| crystal | system | theory | remark | result |
|---|---|---|---|---|
| adsorbate-free Ir(111) | N atom (in C6H18N3Ti; bonded to 2 C and Ti, and to Ir of the surface; one of 2 alike) of the adsorbed product of the step Ti(NMe2)4 → Ti(NMe2)3* + NMe2*, at a coverage of 0.98/nm² | r²SCAN on r²SCAN+rVV10 geometries | the product may have lower forms | ground-state Bader charge of N -1.17 e; Bader charge of N with the core hole (hole charge included) -1.17 e; increase in the adsorbate's Bader electron population with the core hole (an overestimate of the charge transfer) 0.73 |
| bare (0001)-oriented β-Si3N4 surface | surface N atom (bonded to H and 2 Si; 0.3 Å below the adsorbate-free surface's top heavy atom) beside reacted hexafluoroacetylacetone (enol) (split into C5HF6O2 (on N and Si) and H (on N)), at a coverage of 0.67/nm² | r²SCAN on r²SCAN+rVV10 geometries | the surface is metastable, as it has a lower form; other products may be lower | ground-state Bader charge of N -2.00 e; Bader charge of N with the core hole (hole charge included) -1.57 e |
| adsorbate-free Al(111) | N atom (bonded to O and N) of intact adsorbed N2O, at a coverage of 0.91/nm² | r²SCAN on r²SCAN+rVV10 geometries | at best metastable, as a reacted form is lower | ground-state Bader charge of N 0.22 e; Bader charge of N with the core hole (hole charge included) -0.24 e; increase in the adsorbate's Bader electron population with the core hole (an overestimate of the charge transfer) 1.17 |
| bare Ge(100) p(2×2) surface with tilted dimers | N atom (bonded to 2 C and Zr, and to Ge of the surface; one of 2 alike) of intact adsorbed Zr(NMe2)4, at a coverage of 0.78/nm² | r²SCAN on r²SCAN+rVV10 geometries | - | ground-state Bader charge of N -1.30 e; Bader charge of N with the core hole (hole charge included) -1.23 e; increase in the adsorbate's Bader electron population with the core hole (an overestimate of the charge transfer) 0.32 |
| bare (100) face of TiN | N atom (in C3H8N; bonded to 2 C, and to Ti of the surface) of the adsorbed product of the step Zr(NEtMe)4 → Zr(NEtMe)3* + NEtMe*, at a coverage of 0.86/nm² | r²SCAN on r²SCAN+rVV10 geometries | the product may have lower forms | ground-state Bader charge of N -1.24 e |
| GaN(10-10) with 1 ML of NH2 on Ga and 1 ML of H on N (1 ML = one per top-layer atom of that element) | surface N atom (bonded to 2 H and Ga, and to Mo of the adsorbate; 0.1 Å above the adsorbate-free surface's top heavy atom) beside intact adsorbed MoO2Cl2, at a coverage of 1.01/nm² | r²SCAN on r²SCAN+rVV10 geometries | - | ground-state Bader charge of N -1.39 e; Bader charge of N with the core hole (hole charge included) -1.30 e |
| adsorbate-free Cu(111) | N atom (bonded to 2 C and P; one of 3 alike) of intact adsorbed P(NMe2)3, at a coverage of 1.14/nm² | r²SCAN on r²SCAN+rVV10 geometries | - | ground-state Bader charge of N -1.53 e; range of initial-state N 1s core-level shifts among like atoms (max − min) 0.08 eV |
| OH-terminated m-HfO2(-111) (terminal OH: 2.3 nm⁻², bridging OH: 2.3 nm⁻²) | N atom (bonded to 2 C and Al) of intact adsorbed Al(NMe2)3, at a coverage of 0.76/nm² | r²SCAN on r²SCAN+rVV10 geometries | - | ground-state Bader charge of N -1.47 e; Bader charge of N with the core hole (hole charge included) -1.29 e; increase in the adsorbate's Bader electron population with the core hole (an overestimate of the charge transfer) 0.14 |